Computed values

corundum V2O3 in R-3c by PBE -> highest spin magnetic moment among all atomic sites 0.823 Bohr magnetons [lab value: ordered moment 1.2 μB (for V)]
S (sulphur) in P3_121, (0001) in-plane biaxial strain of +2.25% by HSE06@PBE -> computed direct band gap 3.288 eV